formula, symmetry, system, functional, remark, Em (⊥ c) from the lowest metastable minimum on the path [eV], "activation energy for c-axis migration, measured from the lowest-lying metastable configuration on the path [eV]"
lanthanum disilicide, "I4_1/amd, #141", Si self-interstitial, RPBE, the same calculation in r2SCAN missed its lab check on diffusion in compounds; a lower path may exist, -0.01, 0.15